Computed values

Calculations on Li2MgSiS4 (space group I-42m) with r2SCAN meta-GGA yield a hole mass (harmonic mean over directions) of 1.461 m_e and a median energy of the optical transitions of 7.831 eV.